Calculated properties

cubic P₂Ir₂O₇ [#227] by r2SCAN => formation energy -0.65 eV/atom
tetragonal Cd₂GeSe₄ [#82] by MACE-MPA-0 (machine-learned potential) => shear modulus (Hill average) 14.39 GPa, Young's modulus (Hill average) 36.98 GPa, energy relative to the Aem2 structure -59.95 meV/atom, Poisson's ratio (Hill average) 0.285, longitudinal speed of sound in a polycrystal 3.054 km/s, transverse speed of sound in a polycrystal 1.676 km/s
Ta3Ru [P4/mmm] by optPBE-vdW => volume 17.2 Å³/atom
orthorhombic AgAlS₂ [#33] by HSE06 => lattice constant a 6.627 Å, lattice constant b 8.033 Å, lattice constant c 6.459 Å, density 3.844 g/cm³, mean distance to the nearest neighbour 2.329 Å, shortest distance from Ag to its first shell of neighbours 2.557 Å; vs experiment: AgAlS2 (chalcopyrite, I-42d): density 3.94 g/cm³
Hf4Co3Au [Pm] by r2SCAN => density of states within about 0.2 eV of the Fermi level 0.694 states/eV per atom
TiNbCu4Al2 [P4/mmm], +2% biaxial strain in the (001) plane, other dimensions held by PBEsol (remark: doubtful) => net magnetic moment 0.09 μB/atom
orthorhombic Ba₂IrCuCd₄ [#38] by PET-MAD-S 1.6 (machine-learned potential) => formation energy -0.24 eV/atom
trigonal InSnCrCl₆ [#143], under +4.5% shear between [11̄00] and [112̄0] by HSE06 => net magnetic moment 0.33 μB/atom